First-principles data

With r²SCAN, we obtain for InY₅Zn₄ [P4/mmm] a unscreened plasma energy of free electrons of 3.52 eV, a least unscreened plasma energy over polarisations of 2.59 eV, a lowest plasmon of 12.64 eV, a sunlight absorbed by an opaque piece of 46 %, a daylight through a 10 nm film of 24 % and a width of hyperbolic range of 0.00 eV.
With r²SCAN, we obtain for Ca2Rh2Zn15 [R-3m] a unscreened plasma energy of free electrons of 3.90 eV, a least unscreened plasma energy over polarisations of 3.61 eV, a lowest plasmon of 11.95 eV, a plasmonic quality −ε1/ε2 at 633 nm of 0.66, a sunlight absorbed by an opaque piece of 29 % and a daylight through a 10 nm film of 23 %.
With r²SCAN, we obtain for MoTa₃V₈ [P3m1] a unscreened plasma energy of free electrons of 2.91 eV, a least unscreened plasma energy over polarisations of 2.01 eV, a lowest plasmon of 10.05 eV, a sunlight absorbed by an opaque piece of 38 %, a daylight through a 10 nm film of 11 % and a width of hyperbolic range of 0.00 eV.
With r²SCAN, we obtain for CaSiZn₁₁ [C2/m] a unscreened plasma energy of free electrons of 5.61 eV, a least unscreened plasma energy over polarisations of 5.02 eV, a lowest plasmon of 12.65 eV, a plasmonic quality −ε1/ε2 at 633 nm of 0.55, a sunlight absorbed by an opaque piece of 24 % and a daylight through a 10 nm film of 11 %.
Calculations on YZn2In2 [I4/mmm] with r²SCAN yield a unscreened plasma energy of free electrons of 4.65 eV, a least unscreened plasma energy over polarisations of 3.67 eV, a lowest plasmon of 12.48 eV, a sunlight absorbed by an opaque piece of 40 %, a daylight through a 10 nm film of 15 % and a width of hyperbolic range of 0.00 eV.
With r²SCAN, we obtain for AlIr₂Y₂Zn [Ibam] a unscreened plasma energy of free electrons of 3.88 eV, a least unscreened plasma energy over polarisations of 2.72 eV, a lowest plasmon of 14.77 eV, a plasmonic quality −ε1/ε2 at 633 nm of 0.29, a sunlight absorbed by an opaque piece of 40 % and a daylight through a 10 nm film of 26 %.
Calculations on CaPdSi₂ [Cmcm] with r²SCAN yield a unscreened plasma energy of free electrons of 5.14 eV, a least unscreened plasma energy over polarisations of 3.91 eV, a lowest plasmon of 15.33 eV, a plasmonic quality −ε1/ε2 at 633 nm of 0.18, a sunlight absorbed by an opaque piece of 44 % and a daylight through a 10 nm film of 47 %.
Calculations on AgAlZn₄ [F-43m] with r²SCAN yield a unscreened plasma energy of free electrons of 6.66 eV, a lowest plasmon of 13.12 eV, a plasmonic quality −ε1/ε2 at 633 nm of 0.74, a sunlight absorbed by an opaque piece of 20 %, a daylight through a 10 nm film of 10 % and a mean interband ε2 from 800 to 2500 nm of 82.
Calculations on TiVW2 [F-43m] with r²SCAN yield a unscreened plasma energy of free electrons of 4.64 eV, a lowest plasmon of 10.50 eV, a sunlight absorbed by an opaque piece of 38 %, a daylight through a 10 nm film of 21 % and a mean interband ε2 from 800 to 2500 nm of 51.
Calculations on AgAu2Zn2 [C2/m] with r²SCAN yield a unscreened plasma energy of free electrons of 8.23 eV, a least unscreened plasma energy over polarisations of 7.26 eV, a plasmonic quality −ε1/ε2 at 633 nm of 1.6, a sunlight absorbed by an opaque piece of 20 %, a daylight through a 10 nm film of 32 % and a width of hyperbolic range of 0.00 eV.
With r²SCAN, we obtain for As₂GeRh₃Sc₃ [P-62m] a unscreened plasma energy of free electrons of 3.69 eV, a least unscreened plasma energy over polarisations of 2.57 eV, a lowest plasmon of 18.06 eV, a sunlight absorbed by an opaque piece of 51 %, a daylight through a 10 nm film of 28 % and a width of hyperbolic range of 0.25 eV.
With r²SCAN, we obtain for Ta5Ga2Sn [Fmmm] a unscreened plasma energy of free electrons of 2.97 eV, a least unscreened plasma energy over polarisations of 2.48 eV, a lowest plasmon of 19.88 eV, a sunlight absorbed by an opaque piece of 46 %, a daylight through a 10 nm film of 22 % and a width of hyperbolic range of 0.00 eV.